Calculated properties

Compound, Space group, Theory, Remark, Result
gold(110)/thallium bromide (110) stack, -, r2SCAN+rVV10, -, shortest nearest-neighbour distance across the interface 2.69 angstrom; interfacial dipole 0.365 eV
"indium antimonide (111)A deposited on tellurium dioxide (100), lattice match 2", -, r2SCAN+rVV10 with HSE06 band edges, -, valence-band edge of the film above that of the substrate 2.61 eV; conduction-band edge of the film above that of the substrate -1.42 eV
La3Ti4O12, R32, r2SCAN meta-GGA, the magnetic order is undecided, maximum magnetic moment on an individual atom 0.20 μB; magnetization 0.00 T; magnitude of the spin polarization at the Fermi level 0.00 %; energy change from FM to the most stable non-FM ordering -4 meV per magnetic atom
HfSSe on PtSeTe, -, r2SCAN+rVV10, "unreliable, as it has next to no gap", areal binding energy 14.5 meV/Å^2; interlayer distance d 3.63 angstrom; interfacial dipole 0.158 eV
yttrium orthoaluminate (110) with a ruthenium(0001) overlayer, -, r2SCAN+rVV10 with HSE06 band edges, this method failed a lab check: a barrier's change between two metals on one substrate, n-type SBH 3.44 eV; p-type SBH 3.92 eV
ZrTiW8, P4/m, r2SCAN meta-GGA, -, average volume per atom 16.3 Å³ per atom
V₂ReCo, P4/mmm, r2SCAN meta-GGA, -, computed bandgap 0.00 eV
lead fluoride (110) deposited on scandium niobate (110), -, r2SCAN+rVV10 with HSE06 band edges, -, valence-band edge of the film above that of the substrate 0.0400 eV; conduction-band edge of the film above that of the substrate 0.332 eV